Calculated properties

## O interstitial at the asymmetric Σ75 (3 -4 0)/(2 -11 10) grain boundary in fcc Cu (misorientation 52.2°), site ranked 2 of 96 from the most stable by a learned potential, 1.04 solute atoms per nm²
r²SCAN + Landauer transport results
remark: this method missed its lab check on pure metals' clean boundaries
change in specific resistance relative to the clean grain boundary: 0.109 fΩ m²
RA: 0.305 fΩ m²
electron reflection coefficient R (mean): 26.3 %
area-normalised Landauer conductance, G/A: 0.8611 ×10¹⁵ S/m²